Computed values

hydroxylated α-cristobalite SiO2(101) (single silanols, 4.9 OH/nm²), band of the Si-O stretch of OH bonded to Si (mixed with the bend of OH bonded to Si; the lower in wavenumber of 2 such; one mode per cell) at the reacting site after the step O-H* + MoCl5 → O-MoCl4* + HCl, 1.6 nm² cell | rev-vdW-DF2 (remark: not checked against measurements; the product may have lower forms) | IR band intensity per simulation cell (electric field along the surface normal) 10 km/mol
H/Si(100)-(2×1) at 1 ML coverage (one H on each dimerized Si), band of the bend of SiH bonded to three Si (mixed with the symmetric Si-C stretch of CH3 bonded to Si; 2 modes per cell) at the reacting site after the step Si-H* + SiMe3Cl → Si-SiMe3* + HCl, 1.2 nm² cell | r2SCAN+rVV10 (remark: not checked against measurements; the product may have lower forms) | IR band intensity per simulation cell (electric field along the surface normal) 1.3 km/mol
β-Si3N4(0001) functionalized with NH2 at 6.0/nm² and NH at 6.0/nm², band of the antisymmetric N-H stretch of weakly hydrogen-bonded NH2 bonded to Si (2 modes per cell) at the reacting site after the step N-MoF5* + NH3 → N-MoF4(NH2)* + HF (earlier: MoF6 binds at N-H and loses F as HF; one surface proton had also moved), 1.5 nm² cell | PBEsol (remark: not checked against measurements; the product may have lower forms; rough, from few k-points) | IR intensity per cell summed over both in-plane directions 140 km/mol
hydroxylated α-Al2O3(0001) surface with 15.3 bridging OH groups per nm², band of the antisymmetric C-H stretch of CH3 bonded to C (2 modes per cell) at the reacting site after the step O-H* + Ru(EtCp)2 → O-Ru(EtCp)* + EtCpH, 1.4 nm² cell | r2SCAN+rVV10 (remark: not checked against measurements; the product may have lower forms) | IR band intensity per simulation cell (electric field along the surface normal) 12 km/mol
amorphous InGaZnO4 slab bearing 6.9 OH per square nanometer of surface, band of the Si-H stretch of SiH3 bonded to O (the highest in wavenumber of 3 such; one mode per cell) at the reacting site before the step O-SiH3* + H2O → O-SiH2(OH)* + H2 (earlier: SiH3(NiPr2) binds at O-H and loses NiPr2 as HNiPr2), 1.2 nm² cell | PBEsol (remark: not checked against measurements; one small patch, and a learned potential made the glass; rough, from few k-points) | IR intensity per cell summed over both in-plane directions 38 km/mol